{"formula": "gaseous In(SiH3)3", "case": "name: tris(silyl)indium", "xc": "ωB97M-V without VV10//ωB97X-D3(BJ)", "remark": "not checked against measurements", "mean static electronic polarizability [Å³]": 21.1}